Calculated properties

Calculations on the reaction Mo(NtBu)2(NMe2)2 → Mo(NtBu)(NMe2)2* + NtBu* (Mo(NtBu)2(NMe2)2 = bis(tert-butylimido)bis(dimethylamido)molybdenum) at a full inhibitor layer of bis(dimethylamino)dimethylsilane (bound by SiMe2(NMe2)2 → SiC6H17N2* + ½ H2; 2.0 per nm²), less one molecule per cell, on bare Mo(110) (1.54 nm² cell) with rev-vdW-DF2//r2SCAN+rVV10 (remark: not checked against measurements; an unconfirmed saddle; the inhibitors move aside, over an unknown barrier) yield a transition-state energy referenced to the reactants at infinite separation of -0.93 eV, an energy barrier with respect to the adsorbed state of 0.18 eV and an inhibitor-induced shift in transition-state energy (inhibited minus uninhibited surface, each at its best site) of 3.27 eV.
Calculations on a Te-vacancy complex in diamond cubic Si (No. 227) (charge -1, spin 1/2, about Cs symmetry, nucleus: Si with 4 Si at 2.36 to 2.41 Å, 2.41 Å from the atom with the most spin, mean of 2 alike) with DD-PBE0 on HSE06 geometries yield a net spin within the atom's Voronoi cell of 0.053 electrons.
Calculations on gaseous Ru(CH2CHCH2)2(cod) (cod: 1,5-cyclooctadiene) with PBE0-D3(BJ) yield a shortest center-to-ligand Ru-C bond length of 2.168 Å, a largest central-atom-to-ligand Ru-C bond distance of 2.249 Å, an IAO atomic charge at the Ru center of 0.79 e and a central-atom Ru net charge from Bader charge analysis of 0.73 e.
Calculations on the aqueous cleavage of the Si-F bond of Si(OSiH3)3-F (a cluster model of fluorinated SiO2) by HO2⁻ (keeping its O-O bond) (explicit solvation by 3 further H2O, 1 mol dm⁻³ etchant, by an associative mechanism) with PBE0-D3(BJ)/SMD//B3LYP-D4 (remark: this method missed its lab check) yield a complexation free energy at 25 °C (reactant complex minus separated reactants) of 28.3 kJ mol⁻¹, a ΔG(INT) vs. separated reactants (adduct, 25 °C) of -7.9 kJ mol⁻¹, a G_rel(TS2) at 25 °C (Si–F bond rupture, isolated reactants = 0) of 23.4 kJ mol⁻¹ and a Gibbs free energy change from the separated reactants to the product complex at 25 °C of -0.1 kJ mol⁻¹.
With r2SCAN+rVV10, we obtain for the reaction Si-CH3 + HCl → Si-Cl + CH4 of one molecule with one Si-CH3 bond in organosilicate glass (SiCOH) with CH3/Si = 2/3 (Si₂₇C₁₈O₄₅H₅₄ model) (unreacted molecule next to one representative bond, d(Si–C) = 1.84 Å, attacked Si bound to 3 O + 1 C, leaving C to 3 H + 1 Si, angles to the bond at C = 107°, 112°, 113°) (remark: the glass is a bond-switching model) a separation between the Si under attack and the departing C of 1.83 Å, a d(Si–Cl) between the attacked atom and the Cl from the molecule of 3.90 Å, a distance between the attacking molecule's chlorine and the transferring hydrogen of 1.30 Å and a r(leaving C···transferred H) of 3.37 Å.
With ωB97M-V/C-PCM//B3LYP-D4 with no outer waters and a literature proton hydration energy, we obtain for the acid-base equilibrium [OsO₄(OH)]⁻ + H₂O ⇌ H⁺ + [OsO₄(OH)₂]²⁻ in water (remark: the same calculation in ωB97M-V/SMD missed its lab check) a pK_a at 25 °C of 25.7.
With DFT-r2SCAN, we obtain for N at the (11-23)[1-100] symmetric tilt grain boundary in hcp Ru (most stable site, one solute atom per 0.83 nm²) a shortest N-Ru distance from the solute of 1.98 Å, a QTAIM charge of the N solute of -1.05 e and a N solute Voronoi volume of 9.7 Å³.
Calculations on the gas-phase DEA pathway from Zn(O₂CH)₂ to the fragment anion O₂CH⁻ and its neutral counterpart Zn(O₂CH) with PBE0-D3(BJ)//ωB97X-D3(BJ) (remark: not checked against measurements) yield a thermochemical threshold at 0 K of 0.95 eV.
Calculations on SiMe3(NHSiMe3) adsorbed on fluorinated wurtzite ZnO(10-10), with 11.9 F per nm² (adsorbed as the whole molecule, 0.50 per square nanometre) with rev-vdW-DF2//r2SCAN+rVV10 (remark: not checked against measurements; the surface is metastable, as it has a lower form; a bond of the surface opens) yield an adsorption energy, defined as E(adsorbate/surface) − E(surface) − E(free adsorbate) of -1.46 eV.
Calculations on the reaction O-H* + Ru(acac)3 → O-Ru(acac)2* + Hacac (Ru(acac)3 = tris(acetylacetonato)ruthenium) at a full inhibitor layer of acetic acid (bound by AcOH + OH* → C2H3O2* + H2O; 3.4 per nm²) on a-SiO₂ slab with 4.1 surface OH per nm² (surface cell area 1.45 nm²) with rev-vdW-DF2//r2SCAN+rVV10 (remark: not checked against measurements; an unconfirmed saddle; crowded by its periodic images; one patch of a glass that a learned potential made; the slab has a lower form) yield an energy barrier with respect to the adsorbed state of 2.46 eV.
With harmonic transition-state theory on optB88-vdW//rev-vdW-DF2, we obtain for the reaction Ti(N(CH3)2)4* → Ti(N(CH3)2)3* + N(CH3)2* on Si-terminated C54-TiSi2(111) (remark: the same calculation in rev-vdW-DF2 missed its lab check on barriers) a log10 kf(200 °C) in s⁻¹ of 9.8, a log10 kf(300 °C) in s⁻¹ of 10.4, a log10 kf(400 °C) in s⁻¹ of 10.8, a log10 of the reverse reaction rate per site in s⁻¹ at unit coverages and 300 °C of 7.9 and a log10 of the fraction of gas-phase collisions with the surface that lead to reaction at 300 °C of 0.0.
Calculations on the gas-phase reaction MgPhCl → MgCl + Ph with PBE0-D3(BJ) (remark: not checked against measurements) yield a reaction enthalpy for bond cleavage at 298 K of 284.7 kJ mol⁻¹ and an entropy of reaction, ΔS_rxn (T = 298 K, P = 1 bar) of 155 J/(mol K).
With r2SCAN+rVV10, we obtain for wurtzite AlN doped with 16.7% In on the cation sites (film orientation (0001), +2% biaxial strain, single quasi-random Al₄₀In₈N₄₈ supercell, lowest unconstrained path located for switching 48 formula units) (remark: not checked against measurements) a polarization reversal barrier of 84.6 meV per formula unit.
With B2GP-PLYP-D3(BJ)//ωB97X-D3(BJ), we obtain for the loss of Cl⁻ from NiCl₂(C₂H₄) on gas-phase electron attachment to leave neutral NiCl(C₂H₄) (remark: not checked against measurements; spin-contaminated) a thermochemical threshold at 0 K of -1.34 eV.
Calculations on O interstitial in an amorphous Ga-Zn mixed oxide (Ga:Zn = 1:5 by moles of metal) (at a site where it rests at charge 0 as a peroxide ion, with O bonded to Ga at 1.93 Å, Zn at 2.03 Å, Zn at 2.18 Å, and O bonded to Zn at 2.07 Å, Ga at 2.25 Å) with DFT-r2SCAN (remark: a learned potential made the glass; not checked against measurements, and a related check on crystals missed; a single hole may be bound too weakly; one site in one model) yield a (1-/0) acceptor level below the conduction band of 1.25 eV, a (2-/1-) double acceptor level below the conduction band of 0.81 eV, a (1-/0) acceptor level above the valence band of 0.05 eV and a (2-/1-) double acceptor level above the valence band of 0.49 eV.
Calculations on the gas-phase reaction TaO(NEtMe)3 → TaO(NEtMe)2 + NEtMe with r2SCAN-D4//PBE0-D3(BJ) (remark: not checked against measurements) yield a reaction enthalpy for bond cleavage at 298 K of 355.1 kJ mol⁻¹.